Within r2SCAN with semicore states, an O atom (bonded to 4 In at 2.10 to 2.27 Å) in In-Ga-Zn oxide (amorphous, 4:1:1 metal atomic ratio) (pristine, quenched model 2) (remark: such values missed their lab check; a learned potential made the glass) is found to have a quadrupole coupling C_Q of ¹⁷O of 2.45 MHz.
Within HSE06 on r2SCAN geometries, an O atom (bonded to 1 In, 1 Ga and 2 Zn; 3.04 Å from the defect) at an O vacancy holding one H (charge -1; as H on metal; the missing O was bonded to 1 In, 1 Ga and 1 Zn; nearest metals In at 1.9 Å, Ga at 2.1 Å, Zn at 2.1 Å, Ga at 2.8 Å and Ga at 3.2 Å) in amorphous InGaZnO4 (remark: such values missed their lab check; a learned potential made the glass; it may ionize in a larger cell; metals trap two of the electrons, and in HSE06 such forms are almost never as stable as charge +1) is found to have a quadrupole coupling C_Q of ¹⁷O of -3.27 MHz.
An O atom (bonded to 3 In; 3.19 Å from the defect) at interstitial H (charge +1; as a hydroxyl; nearest metals Zn at 2.4 Å, In at 2.6 Å, Ga at 2.6 Å, In at 2.8 Å and In at 3.1 Å) in amorphous In-Ga-Zn oxide (In:Ga:Zn = 5:1:3) was studied in DFT-r2SCAN (remark: such values missed their lab check; a learned potential made the glass), where its quadrupole coupling C_Q of ¹⁷O equals 4.47 MHz and its field-gradient asymmetry η equals 0.36.
Within LAK on r2SCAN geometries, an O atom (of a hydroxyl; neighbours Ga at 1.86 Å (which has 4 O), Zn at 2.15 Å (4 O); H at 0.972 Å; 0.97 Å from the defect) at interstitial H (charge -1; as a hydroxyl; nearest metals Ga at 2.3 Å, Zn at 2.8 Å, Ga at 3.0 Å, Ga at 3.1 Å and Ga at 3.1 Å) in amorphous Ga-Zn mixed oxide with a molar Ga-to-Zn ratio of 5:1 (remark: such values missed their lab check; a learned potential made the glass; metals trap two of the electrons, and in HSE06 such forms are almost never as stable as charge +1; the sign means little, as η is near 1) is found to have a quadrupole coupling C_Q of ¹⁷O of -7.13 MHz and a field-gradient asymmetry η of 0.90.
Within LAK on r2SCAN geometries, an O atom (bonded to 1 In, 1 Ga and 1 Zn at 1.82 to 2.10 Å) in In-Ga-Zn oxide (amorphous, 2:1:1 metal atomic ratio) (pristine, quenched model 5) (remark: such values missed their lab check; a learned potential made the glass) is found to have a quadrupole coupling C_Q of ¹⁷O of 3.36 MHz.
An O atom (bonded to 2 In and 2 Zn; 2.65 Å from the defect) at an O vacancy holding one H (charge -1; as H on metal; the missing O was bonded to 1 In and 3 Zn; nearest metals Zn at 1.6 Å, Zn at 1.8 Å, In at 2.0 Å, Zn at 2.2 Å and Zn at 3.1 Å) in amorphous In-Ga-Zn oxide (In:Ga:Zn = 5:1:6) was studied in LAK on r2SCAN geometries (remark: such values missed their lab check; a learned potential made the glass; it may ionize in a larger cell; metals trap two of the electrons, and in HSE06 such forms are almost never as stable as charge +1), where its quadrupole coupling C_Q of ¹⁷O equals 1.98 MHz.
An O atom (bonded to 3 In and 1 Zn; 3.75 Å from the defect) at interstitial H (charge -1; as H on metal; nearest metals In at 1.8 Å, In at 1.9 Å, Zn at 2.9 Å, In at 3.0 Å and Zn at 3.4 Å) in amorphous In-Zn mixed oxide with a molar In-to-Zn ratio of 2:1 was studied in LAK on r2SCAN geometries (remark: such values missed their lab check; a learned potential made the glass; usually not the lowest form at this charge), where its quadrupole coupling C_Q of ¹⁷O equals 3.06 MHz.
Within LAK on r2SCAN geometries, an O atom (bonded to 3 In and 1 Zn; 3.73 Å from the defect) at interstitial H (charge +1; as a hydroxyl; nearest metals Zn at 2.3 Å, Zn at 2.3 Å, In at 2.6 Å, In at 2.9 Å and In at 3.0 Å) in amorphous In-Ga-Zn oxide (In:Ga:Zn = 3:1:2) (remark: such values missed their lab check; a learned potential made the glass) is found to have a quadrupole coupling C_Q of ¹⁷O of -2.59 MHz.
Within DFT-r2SCAN, an O atom (bonded to 4 Zn; 3.98 Å from the defect) at an O vacancy holding two H (charge +2; as one H on metal and a hydroxyl; the missing O was bonded to 2 In and 2 Zn; nearest metals In at 2.0 Å, Zn at 2.5 Å, In at 2.8 Å, Zn at 3.1 Å and Zn at 3.5 Å) in amorphous In-Ga-Zn oxide (In:Ga:Zn = 1:1:2) (remark: such values missed their lab check; a learned potential made the glass) is found to have a quadrupole coupling C_Q of ¹⁷O of 1.91 MHz and a field-gradient asymmetry η of 0.67.
An O atom (bonded to 4 In; 3.90 Å from the defect) at an O vacancy holding one H (charge -1; as H on metal; the missing O was bonded to 3 In and 1 Zn; nearest metals In at 1.7 Å, In at 2.0 Å, In at 2.3 Å, In at 3.5 Å and In at 3.9 Å) in In-Ga-Zn oxide (amorphous, 10:1:1 metal atomic ratio) was studied in HSE06 on r2SCAN geometries (remark: such values missed their lab check; a learned potential made the glass; it may ionize in a larger cell; metals trap two of the electrons, and in HSE06 such forms are almost never as stable as charge +1), where its quadrupole coupling C_Q of ¹⁷O equals 1.71 MHz.
An O atom (bonded to 1 In and 2 Zn; 2.69 Å from the defect) at interstitial H (charge -1; as a hydroxyl; nearest metals Zn at 2.3 Å, Zn at 2.6 Å, Zn at 2.6 Å, Zn at 2.6 Å and Zn at 2.7 Å) in amorphous In-Zn mixed oxide with a molar In-to-Zn ratio of 1:2 was studied in HSE06 on r2SCAN geometries (remark: such values missed their lab check; a learned potential made the glass; it may ionize in a larger cell; metals trap two of the electrons, and in HSE06 such forms are almost never as stable as charge +1), where its quadrupole coupling C_Q of ¹⁷O equals 3.87 MHz.
An O atom (neighbours In at 2.08 Å (which has 5 O), Zn at 2.12 Å (5 O), Zn at 2.15 Å (4 O), In at 2.21 Å (5 O); 2.87 Å from the defect) at an O vacancy (charge +2; the missing O was bonded to 2 In and 2 Zn; nearest metals In at 1.6 Å, Zn at 2.8 Å, In at 2.8 Å, Zn at 3.2 Å and Zn at 3.2 Å) in amorphous In-Zn mixed oxide with a molar In-to-Zn ratio of 1:3 was studied in HSE06 on r2SCAN geometries (remark: such values missed their lab check; a learned potential made the glass; includes a lasting rearrangement of the glass), where its quadrupole coupling C_Q of ¹⁷O equals -3.41 MHz and its field-gradient asymmetry η equals 0.86.
An O atom (bonded to 3 Ga; 2.96 Å from the defect) at an O vacancy (charge 0; the missing O was bonded to 3 Ga; nearest metals Ga at 1.4 Å, Ga at 1.6 Å, Ga at 2.1 Å, Ga at 2.8 Å and Ga at 3.4 Å) in In-Ga-Zn oxide (amorphous, 1:4:1 metal atomic ratio) was studied in LAK on r2SCAN geometries (remark: such values missed their lab check; a learned potential made the glass), where its quadrupole coupling C_Q of ¹⁷O equals 4.70 MHz.
An O atom (bonded to 3 In and 1 Ga; 3.15 Å from the defect) at an O vacancy (charge +2; the missing O was bonded to 1 In and 2 Ga; nearest metals Ga at 1.9 Å, In at 2.5 Å, Ga at 2.7 Å, In at 3.4 Å and Ga at 3.5 Å) in amorphous In-Ga mixed oxide with a molar In-to-Ga ratio of 1:1 was studied in LAK on r2SCAN geometries (remark: such values missed their lab check; a learned potential made the glass; includes a lasting rearrangement of the glass; the sign means little, as η is near 1), where its quadrupole coupling C_Q of ¹⁷O equals 2.91 MHz.
An O atom (bonded to 3 In; 2.83 Å from the defect) at interstitial H (charge -1; as a hydroxyl; nearest metals Zn at 2.4 Å, Zn at 2.5 Å, In at 2.5 Å, In at 2.6 Å and In at 2.7 Å) in amorphous In-Zn mixed oxide with a molar In-to-Zn ratio of 1:1 was studied in LAK on r2SCAN geometries (remark: such values missed their lab check; a learned potential made the glass; it may ionize in a larger cell; metals trap two of the electrons, and in HSE06 such forms are almost never as stable as charge +1; includes a lasting rearrangement of the glass), where its quadrupole coupling C_Q of ¹⁷O equals 4.16 MHz.
An O atom (bonded to 2 In and 1 Zn; 3.64 Å from the defect) at an O vacancy (charge +2; the missing O was bonded to 1 In, 1 Ga and 1 Zn; nearest metals In at 2.2 Å, Zn at 2.3 Å, Ga at 2.8 Å, Zn at 3.1 Å and Zn at 3.4 Å) in amorphous In-Ga-Zn oxide (In:Ga:Zn = 1:1:4) was studied in DFT-r2SCAN (remark: such values missed their lab check; a learned potential made the glass), where its quadrupole coupling C_Q of ¹⁷O equals 4.91 MHz and its field-gradient asymmetry η equals 0.46.
An O atom (bonded to 1 In and 2 Ga at 1.83 to 2.14 Å) in amorphous In-Ga oxide (In:Ga = 1:5) (defect-free, quenched sample 2) was studied in DFT-r2SCAN (remark: such values missed their lab check; a learned potential made the glass), where its quadrupole coupling C_Q of ¹⁷O equals 5.65 MHz and its field-gradient asymmetry η equals 0.48.
An O atom (bonded to 4 In; 3.26 Å from the defect) (the higher in coupling of 2 such) at interstitial H (charge +1; as a hydroxyl; nearest metals In at 2.4 Å, In at 2.6 Å, In at 2.7 Å, In at 2.7 Å and Ga at 2.9 Å) in amorphous In-Ga mixed oxide with a molar In-to-Ga ratio of 2:1 was studied in DFT-r2SCAN (remark: such values missed their lab check; a learned potential made the glass), where its quadrupole coupling C_Q of ¹⁷O equals -1.94 MHz and its field-gradient asymmetry η equals 0.82.
An O atom (neighbours Ga at 1.83 Å (which has 4 O), Ga at 1.86 Å (4 O), Ga at 1.96 Å (6 O); 3.93 Å from the defect) at an O vacancy holding one H (charge -1; as H on metal; the missing O was bonded to 4 Ga; nearest metals Ga at 1.2 Å, Ga at 1.5 Å, Ga at 3.2 Å, Ga at 3.4 Å and Ga at 3.4 Å) in Ga2O3 in the amorphous state was studied in HSE06 on r2SCAN geometries (remark: such values missed their lab check; a learned potential made the glass; metals trap two of the electrons, and in HSE06 such forms are almost never as stable as charge +1), where its quadrupole coupling C_Q of ¹⁷O equals 3.94 MHz and its field-gradient asymmetry η equals 0.59.
An O atom (bonded to 2 In, 1 Ga and 1 Zn; 3.21 Å from the defect) at an O vacancy (charge +2; the missing O was bonded to 2 In, 1 Ga and 1 Zn; nearest metals In at 2.0 Å, Zn at 2.3 Å, Ga at 2.3 Å, In at 2.7 Å and In at 3.4 Å) in In-Ga-Zn oxide (amorphous, 4:2:3 metal atomic ratio) was studied in DFT-r2SCAN (remark: such values missed their lab check; a learned potential made the glass; the structure isn't a minimum in HSE06), where its quadrupole coupling C_Q of ¹⁷O equals 3.23 MHz and its field-gradient asymmetry η equals 0.52.
Within r2SCAN with semicore states, an O atom (bonded to 3 In at 2.08 to 2.13 Å) in amorphous In-Ga-Zn oxide (In:Ga:Zn = 2:2:1) (defect-free, quenched sample 1) (remark: such values missed their lab check; a learned potential made the glass) is found to have a quadrupole coupling C_Q of ¹⁷O of 5.21 MHz.
An O atom (bonded to 3 In; 3.93 Å from the defect) at an O vacancy holding two H (charge +2; as one H on metal and a hydroxyl; the missing O was bonded to 4 In; nearest metals In at 2.1 Å, In at 2.5 Å, In at 2.8 Å, In at 2.9 Å and In at 3.5 Å) in amorphous In2O3 was studied in DFT-r2SCAN (remark: such values missed their lab check; a learned potential made the glass), where its quadrupole coupling C_Q of ¹⁷O equals 4.72 MHz and its field-gradient asymmetry η equals 0.34.
An O atom (bonded to 2 Ga and 2 Zn at 1.88 to 2.19 Å) in In-Ga-Zn oxide (amorphous, 1:3:6 metal atomic ratio) (pristine, quenched model 3) was studied in HSE06 on r2SCAN geometries (remark: such values missed their lab check; a learned potential made the glass), where its quadrupole coupling C_Q of ¹⁷O equals 2.01 MHz.
An O atom (bonded to 1 In and 2 Ga at 1.87 to 2.17 Å) in In-Ga-Zn oxide (amorphous, 2:3:1 metal atomic ratio) (pristine, quenched model 1) was studied in DFT-r2SCAN (remark: such values missed their lab check; a learned potential made the glass), where its quadrupole coupling C_Q of ¹⁷O equals 4.21 MHz and its field-gradient asymmetry η equals 0.50.
An O atom (bonded to 4 In; 2.39 Å from the defect) at interstitial H (charge -1; as H on metal; nearest metals Ga at 1.7 Å, In at 1.7 Å, Ga at 2.6 Å, In at 2.9 Å and In at 3.4 Å) in amorphous In-Ga mixed oxide with a molar In-to-Ga ratio of 3:1 was studied in LAK on r2SCAN geometries (remark: such values missed their lab check; a learned potential made the glass; usually not the lowest form at this charge; includes a lasting rearrangement of the glass), where its quadrupole coupling C_Q of ¹⁷O equals -2.05 MHz.
Within LAK on r2SCAN geometries, an O atom (bonded to 3 In and 1 Ga; 3.92 Å from the defect) at an O vacancy (charge 0; the missing O was bonded to 1 In and 3 Ga; nearest metals Ga at 1.4 Å, Ga at 1.5 Å, Ga at 2.4 Å, In at 2.4 Å and Ga at 3.2 Å) in In-Ga-Zn oxide (amorphous, 1:3:2 metal atomic ratio) (remark: such values missed their lab check; a learned potential made the glass) is found to have a quadrupole coupling C_Q of ¹⁷O of 2.64 MHz.